| compound | symmetry | case | method | remark | result |
|---|---|---|---|---|---|
| Ag | Fm-3m | unsupported (111) film with a thickness of 0.71 nm, made, 3 atomic layers, 300 K, current along [1-21] | RPBE on rescaled r2SCAN geometries | not checked against measurements | ballistic conductance per width (Fermi level shifted by -0.2 eV) 7.82 G₀/nm; ballistic conductance per width (Fermi level shifted by -0.1 eV) 8.00 G₀/nm; ballistic conductance per width (Fermi level shifted by +0.1 eV) 8.20 G₀/nm; ballistic conductance per width (Fermi level shifted by +0.2 eV) 8.41 G₀/nm |
| MoP | P-6m2 | free-standing 1.75 nm thick (0001) film, 11 atomic layers, both faces Mo-terminated, with 5.5 F atoms/nm² adsorbed in an ordered layer on the top face, 300 K, current along [11-20] | PBEsol on rescaled r2SCAN geometries | not checked against measurements | ballistic conductance per width (Fermi level shifted by -0.2 eV) 13.7 G₀/nm; ballistic conductance per width (Fermi level shifted by -0.1 eV) 12.0 G₀/nm; ballistic conductance per width (Fermi level shifted by +0.1 eV) 12.8 G₀/nm; ballistic conductance per width (Fermi level shifted by +0.2 eV) 12.6 G₀/nm |
| NiAl | Pm-3m | unsupported (111) film with a thickness of 1.07 nm, made, 13 atomic layers, both faces Al-terminated, with 7.1 H atoms/nm² adsorbed in an ordered layer on the top face, 300 K, current along [10-1] | PBEsol on rescaled r2SCAN geometries | not checked against measurements | ballistic conductance per width (Fermi level shifted by -0.2 eV) 8.95 G₀/nm; ballistic conductance per width (Fermi level shifted by -0.1 eV) 9.65 G₀/nm; ballistic conductance per width (Fermi level shifted by +0.1 eV) 10.2 G₀/nm; ballistic conductance per width (Fermi level shifted by +0.2 eV) 9.96 G₀/nm |
| RuSi | Pm-3m | unsupported (100) film with a thickness of 1.02 nm, made, 7 atomic layers, both faces Si-terminated, 300 K, current along [010] | RPBE on rescaled r2SCAN geometries | not checked against measurements; functionals differ widely on its moments | ballistic conductance per width 11.3 G₀/nm; ballistic conductance per cross-sectional area 0.850 ×10¹⁵ S/m²; ratio to the bulk's ballistic conductance per area 1.91; ratio to the bulk's conductivity (at the same constant relaxation time) 0.887 |
| Al | Fm-3m | free-standing 0.69 nm thick (111) film, 3 atomic layers, 300 K, current along [1-21] | RPBE on rescaled r2SCAN geometries | not checked against measurements | ballistic conductance per width (Fermi level shifted by -0.2 eV) 10.5 G₀/nm; ballistic conductance per width (Fermi level shifted by -0.1 eV) 10.1 G₀/nm; ballistic conductance per width (Fermi level shifted by +0.1 eV) 11.3 G₀/nm; ballistic conductance per width (Fermi level shifted by +0.2 eV) 11.2 G₀/nm |
| RuAl | Pm-3m | unsupported (110) film with a thickness of 2.95 nm, made, 14 atomic layers, with 7.9 O atoms/nm² adsorbed in an ordered layer on the top face, 300 K, current along [001] | RPBE on rescaled r2SCAN geometries | not checked against measurements; functionals differ widely on its moments | ballistic conductance per width (Fermi level shifted by -0.2 eV) 46.8 G₀/nm; ballistic conductance per width (Fermi level shifted by -0.1 eV) 45.4 G₀/nm; ballistic conductance per width (Fermi level shifted by +0.1 eV) 41.7 G₀/nm; ballistic conductance per width (Fermi level shifted by +0.2 eV) 36.9 G₀/nm |
| Mo | Im-3m | unsupported (110) film with a thickness of 1.78 nm, made, 8 atomic layers, with 7.1 H atoms/nm² adsorbed in an ordered layer on the top face, 300 K, current along [1-1-1] | r2SCAN | not checked against measurements | ballistic conductance per width (Fermi level shifted by -0.2 eV) 25.0 G₀/nm; ballistic conductance per width (Fermi level shifted by -0.1 eV) 26.0 G₀/nm; ballistic conductance per width (Fermi level shifted by +0.1 eV) 27.2 G₀/nm; ballistic conductance per width (Fermi level shifted by +0.2 eV) 29.0 G₀/nm |
| WC | P-6m2 | unsupported (0001) film with a thickness of 0.43 nm, made, 3 atomic layers, both faces W-terminated, 300 K, current along [11-20] | PBEsol + non-self-consistent spin-orbit coupling on rescaled r2SCAN geometries | not checked against measurements | ballistic conductance per width (Fermi level shifted by -0.2 eV) 3.33 G₀/nm; ballistic conductance per width (Fermi level shifted by -0.1 eV) 3.18 G₀/nm; ballistic conductance per width (Fermi level shifted by +0.1 eV) 4.33 G₀/nm; ballistic conductance per width (Fermi level shifted by +0.2 eV) 5.55 G₀/nm |
| NiSi2 | Fm-3m | unsupported (100) film with a thickness of 0.45 nm, made, 3 atomic layers, both faces Si-terminated, 300 K, current along [001] | RPBE on rescaled r2SCAN geometries | not checked against measurements | ballistic conductance per width 8.82 G₀/nm; ballistic conductance per cross-sectional area 1.50 ×10¹⁵ S/m²; ratio to the bulk's ballistic conductance per area 2.63; ratio to the bulk's conductivity (at the same constant relaxation time) 3.31 |
| TiSi2 | Fddd | unsupported (001) film with a thickness of 1.07 nm, made, with a the shortest axis and c the longest, 5 atomic layers, with 5.1 F atoms/nm² adsorbed in an ordered layer on the top face, 300 K, current along [1-10] | RPBE on rescaled r2SCAN geometries | not checked against measurements | ballistic conductance per width (Fermi level shifted by -0.2 eV) 5.80 G₀/nm; ballistic conductance per width (Fermi level shifted by -0.1 eV) 4.85 G₀/nm; ballistic conductance per width (Fermi level shifted by +0.1 eV) 5.14 G₀/nm; ballistic conductance per width (Fermi level shifted by +0.2 eV) 6.23 G₀/nm |
| Cu | Fm-3m | unsupported (111) film with a thickness of 3.1 nm, made, 15 atomic layers, with 9 N atoms/nm² adsorbed in an ordered layer on the top face, 300 K, current along [1-21] | PBEsol on rescaled r2SCAN geometries | not checked against measurements | ballistic conductance per width 37.1 G₀/nm; ballistic conductance per cross-sectional area 0.932 ×10¹⁵ S/m²; ratio to the bulk's ballistic conductance per area 0.819; ratio to the bulk's conductivity (at the same constant relaxation time) 0.618; ratio to the clean film's ballistic conductance (along the same crystal direction) 0.850 |
| Ir | Fm-3m | unsupported (100) film with a thickness of 1.73 nm, made, 9 atomic layers, 300 K, current along [001] | RPBE on rescaled r2SCAN geometries | not checked against measurements | ballistic conductance per width (Fermi level shifted by -0.2 eV) 37.0 G₀/nm; ballistic conductance per width (Fermi level shifted by -0.1 eV) 35.5 G₀/nm; ballistic conductance per width (Fermi level shifted by +0.1 eV) 39.8 G₀/nm; ballistic conductance per width (Fermi level shifted by +0.2 eV) 40.7 G₀/nm |
| WSi2 | I4/mmm | free-standing 0.68 nm thick (110) film, 3 atomic layers, with 5.6 O atoms/nm² adsorbed in an ordered layer on the top face, 300 K, current along [1-10] | PBEsol + non-self-consistent spin-orbit coupling on rescaled r2SCAN geometries | not checked against measurements | ballistic conductance per width 5.83 G₀/nm; ballistic conductance per cross-sectional area 0.664 ×10¹⁵ S/m²; ratio to the bulk's ballistic conductance per area 5.03; ratio to the bulk's conductivity (at the same constant relaxation time) 2.24; ratio to the clean film's ballistic conductance (along the same crystal direction) 0.894 |
| IrAl | Pm-3m | unsupported (100) film with a thickness of 1.95 nm, made, 13 atomic layers, both faces Al-terminated, 300 K, current along [010] | RPBE on rescaled r2SCAN geometries | not checked against measurements; the relaxation wasn't fully converged | ballistic conductance per width (Fermi level shifted by -0.2 eV) 8.91 G₀/nm; ballistic conductance per width (Fermi level shifted by -0.1 eV) 9.44 G₀/nm; ballistic conductance per width (Fermi level shifted by +0.1 eV) 12.3 G₀/nm; ballistic conductance per width (Fermi level shifted by +0.2 eV) 14.4 G₀/nm |
| Al3Sc | Pm-3m | unsupported (111) film with a thickness of 1.18 nm, made, 5 atomic layers, 300 K, current along [10-1] | r2SCAN | not checked against measurements | ballistic conductance per width (Fermi level shifted by -0.2 eV) 5.56 G₀/nm; ballistic conductance per width (Fermi level shifted by -0.1 eV) 5.03 G₀/nm; ballistic conductance per width (Fermi level shifted by +0.1 eV) 5.77 G₀/nm; ballistic conductance per width (Fermi level shifted by +0.2 eV) 6.43 G₀/nm |
| Au | Fm-3m | unsupported (111) film with a thickness of 1.91 nm, made, 8 atomic layers, 300 K, current along [10-1] | r2SCAN | not checked against measurements | ballistic conductance per width (Fermi level shifted by -0.2 eV) 21.8 G₀/nm; ballistic conductance per width (Fermi level shifted by -0.1 eV) 21.9 G₀/nm; ballistic conductance per width (Fermi level shifted by +0.1 eV) 22.7 G₀/nm; ballistic conductance per width (Fermi level shifted by +0.2 eV) 23.0 G₀/nm |
| Ru | P63/mmc | unsupported (0001) film with a thickness of 0.64 nm, made, 3 atomic layers, with 7.9 H atoms/nm² adsorbed in an ordered layer on the top face, 300 K, current along [1-100] | PBEsol on rescaled r2SCAN geometries | not checked against measurements | ballistic conductance per width 12.6 G₀/nm; ballistic conductance per cross-sectional area 1.54 ×10¹⁵ S/m²; ratio to the bulk's ballistic conductance per area 1.08; ratio to the bulk's conductivity (at the same constant relaxation time) 0.853; ratio to the clean film's ballistic conductance (along the same crystal direction) 0.947 |
| Al3Ti | I4/mmm | unsupported (112) film with a thickness of 0.69 nm, made, D022 structure, 3 atomic layers, 300 K, current along [11-1] | PBEsol on rescaled r2SCAN geometries | not checked against measurements; functionals differ widely on its moments | ballistic conductance per width 3.95 G₀/nm; ballistic conductance per cross-sectional area 0.447 ×10¹⁵ S/m²; ratio to the bulk's ballistic conductance per area 0.868; ratio to the bulk's conductivity (at the same constant relaxation time) 0.420 |
| Pt | Fm-3m | unsupported (111) film with a thickness of 0.68 nm, made, 3 atomic layers, 300 K, current along [10-1] | RPBE on rescaled PBEsol geometries | not checked against measurements | ballistic conductance per width 16.0 G₀/nm; ballistic conductance per cross-sectional area 1.80 ×10¹⁵ S/m²; ratio to the bulk's ballistic conductance per area 0.893; ratio to the bulk's conductivity (at the same constant relaxation time) 0.701 |
| CoAl | Pm-3m | free-standing 0.42 nm thick (100) film, 3 atomic layers, both faces Al-terminated, 300 K, current along [010] | RPBE on rescaled PBEsol geometries | not checked against measurements | ballistic conductance per width 5.65 G₀/nm; ballistic conductance per cross-sectional area 1.02 ×10¹⁵ S/m²; ratio to the bulk's ballistic conductance per area 2.17; ratio to the bulk's conductivity (at the same constant relaxation time) 2.34; share of the ballistic conductance in the majority spin channel 66 % |
| CuAl2 | I4/mcm | unsupported (110) film with a thickness of 0.57 nm, made, 5 atomic layers, both faces Al-terminated and cut 1.35 Å above the next Al layer, 300 K, current along [001] | r2SCAN | not checked against measurements | ballistic conductance per width 6.50 G₀/nm; ballistic conductance per cross-sectional area 0.891 ×10¹⁵ S/m²; ratio to the bulk's ballistic conductance per area 0.799; ratio to the bulk's conductivity (at the same constant relaxation time) 0.475 |
| Rh | Fm-3m | unsupported (111) film with a thickness of 1.76 nm, made, 8 atomic layers, with 8 O atoms/nm² adsorbed in an ordered layer on the top face, 300 K, current along [1-21] | PBEsol on rescaled r2SCAN geometries | not checked against measurements; functionals differ widely on its moments | ballistic conductance per width 35.8 G₀/nm; ballistic conductance per cross-sectional area 1.59 ×10¹⁵ S/m²; ratio to the bulk's ballistic conductance per area 0.684; ratio to the bulk's conductivity (at the same constant relaxation time) 0.488 |
| CoSi2 | Fm-3m | free-standing 3.07 nm thick (111) film, 30 atomic layers, both faces Si-terminated and cut 0.77 Å above the next Co layer, with 8.2 H atoms/nm² adsorbed in an ordered layer on the top face, 300 K, current along [1-21] | PBEsol on rescaled r2SCAN geometries | not checked against measurements | ballistic conductance per width (Fermi level shifted by -0.2 eV) 29.9 G₀/nm; ballistic conductance per width (Fermi level shifted by -0.1 eV) 28.6 G₀/nm; ballistic conductance per width (Fermi level shifted by +0.1 eV) 27.2 G₀/nm; ballistic conductance per width (Fermi level shifted by +0.2 eV) 25.9 G₀/nm |
| RhAl | Pm-3m | unsupported (110) film with a thickness of 1.89 nm, made, 9 atomic layers, 300 K, current along [001] | PBEsol on rescaled r2SCAN geometries | not checked against measurements | ballistic conductance per width (Fermi level shifted by -0.2 eV) 12.5 G₀/nm; ballistic conductance per width (Fermi level shifted by -0.1 eV) 12.6 G₀/nm; ballistic conductance per width (Fermi level shifted by +0.1 eV) 13.5 G₀/nm; ballistic conductance per width (Fermi level shifted by +0.2 eV) 14.1 G₀/nm |
| NiSi | Pnma | unsupported (001) film with a thickness of 0.84 nm, made, 12 atomic layers, both faces Si-terminated and cut 0.59 Å above the next Ni layer, with 5.9 H atoms/nm² adsorbed in an ordered layer on the top face, 300 K, current along [010] | PBEsol on rescaled r2SCAN geometries | not checked against measurements | ballistic conductance per width 5.79 G₀/nm; ballistic conductance per cross-sectional area 0.538 ×10¹⁵ S/m²; ratio to the bulk's ballistic conductance per area 0.933; ratio to the bulk's conductivity (at the same constant relaxation time) 0.701 |
| Co | Fm-3m | unsupported (110) film with a thickness of 0.73 nm, made, 6 atomic layers, 300 K, current along [001] | RPBE on rescaled PBEsol geometries | not checked against measurements | ballistic conductance per width 12.3 G₀/nm; ballistic conductance per cross-sectional area 1.27 ×10¹⁵ S/m²; ratio to the bulk's ballistic conductance per area 0.771; ratio to the bulk's conductivity (at the same constant relaxation time) 0.735; share of the ballistic conductance in the majority spin channel 35 % |
| MoSi2 | I4/mmm | free-standing 0.59 nm thick (101) film, 6 atomic layers, both faces Si-terminated and cut 0.99 Å above the next Mo layer, with 7.4 H atoms/nm² adsorbed in an ordered layer on the top face, 300 K, current along [010] | RPBE on rescaled r2SCAN geometries | not checked against measurements | ballistic conductance per width 3.14 G₀/nm; ballistic conductance per cross-sectional area 0.406 ×10¹⁵ S/m²; ratio to the bulk's ballistic conductance per area 3.64; ratio to the bulk's conductivity (at the same constant relaxation time) 2.46; ratio to the clean film's ballistic conductance (along the same crystal direction) 0.634 |
| Pd2Si | P-62m | unsupported (11-20) film with a thickness of 0.65 nm, made, 10 atomic layers, unlike faces with the top one Pd-terminated and cut 0.44 Å above the next Pd layer, 300 K, current along [1-100] | r2SCAN | not checked against measurements | ballistic conductance per width (Fermi level shifted by -0.2 eV) 3.98 G₀/nm; ballistic conductance per width (Fermi level shifted by -0.1 eV) 3.92 G₀/nm; ballistic conductance per width (Fermi level shifted by +0.1 eV) 3.09 G₀/nm; ballistic conductance per width (Fermi level shifted by +0.2 eV) 2.51 G₀/nm |
| CoSi | P213 | unsupported (100) film with a thickness of 0.66 nm, made, 12 atomic layers, both faces Co/Si-terminated and cut 0.87 Å above the next Co/Si layer, with 5.2 F atoms/nm² adsorbed in an ordered layer on the top face, 300 K, current along the more conductive in-plane <100> axis | r2SCAN | not checked against measurements; magnetic here, unlike the bulk, perhaps spuriously; functionals differ widely on its moments | ballistic conductance per width (Fermi level shifted by -0.2 eV) 3.07 G₀/nm; ballistic conductance per width (Fermi level shifted by -0.1 eV) 2.72 G₀/nm; ballistic conductance per width (Fermi level shifted by +0.1 eV) 2.14 G₀/nm; ballistic conductance per width (Fermi level shifted by +0.2 eV) 1.52 G₀/nm |
| Nb | Im-3m | unsupported (111) film with a thickness of 0.67 nm, made, 7 atomic layers, 300 K, current along [1-21] | PBEsol on rescaled r2SCAN geometries | not checked against measurements; functionals differ widely on its moments | ballistic conductance per width 6.01 G₀/nm; ballistic conductance per cross-sectional area 0.702 ×10¹⁵ S/m²; ratio to the bulk's ballistic conductance per area 0.365; ratio to the bulk's conductivity (at the same constant relaxation time) 0.211 |
| TaSi2 | P6222 | unsupported (0001) film with a thickness of 0.44 nm, made, 2 atomic layers, 300 K, current along [10-10] | RPBE on rescaled r2SCAN geometries | not checked against measurements | ballistic conductance per width (Fermi level shifted by -0.2 eV) 3.95 G₀/nm; ballistic conductance per width (Fermi level shifted by -0.1 eV) 4.64 G₀/nm; ballistic conductance per width (Fermi level shifted by +0.1 eV) 4.52 G₀/nm; ballistic conductance per width (Fermi level shifted by +0.2 eV) 3.88 G₀/nm |